compound  space group  case  method  remark  result
InAl3P4  P-43m  interstitial W, an ordered alloy  DD-RSH-CAM  a lower state may be missing; this method missed its lab check on levels  free-to-bound emission linewidth at 300 K (hole capture in charge state 0) 0.24 eV
MgZnSe2  P-4m2  interstitial Ta, an ordered alloy  HSE  a lower state may be missing; this method missed its lab check on levels  free-to-bound emission linewidth at 300 K (hole capture in charge state +1) 0.45 eV